1. tetragonal SiC3 (P-4m2), +1.5% biaxial strain parallel to (001): GW (G0W0 from PBE) calculated band-gap energy 2.4 eV
2. C15 NbCo2, +2% biaxial strain parallel to (001): PET-MAD-S 1.6 (machine-learned potential) strain energy 9.316 meV/atom, half-trace of the in-plane stress tensor (compression negative) 5.895 GPa